Calculated properties

Calculations on Si/Ti-terminated C54-TiSi2(131) with one Ti atom at 2.8 Å depth replaced by F (fluorine atom shifts off its nominal site on relaxing, crystal axes a < b < c) with rev-vdW-DF2 (remark: this method missed its lab check on pure metals; a host atom moved far off its site) yield a ΔE for host + HF(g) → host with F replacing one Ti + ½ H2(g) + Ti(s) of 3.76 eV.